alpha-alumina [#167], Zr substituting for Al adjacent to Ge substituting for Al, charge -2, atom: Al with 3 O at 1.79 Å, 2.5 Å from the defect / r2SCAN / ground-state partial charge on aluminum from Bader analysis: 2.43 e / change in Al Bader charge relative to the perfect crystal: -0.09 e